Calculated properties

We ran DFT-HSE06 on Pb4TeSO10 in Cm (remark: doubtful: it includes the strain energy of another functional's geometry) and found that its E_mix (ref. Pb2SO5 and Pb2TeO5, both C2/m) is 12.76 meV atom⁻¹.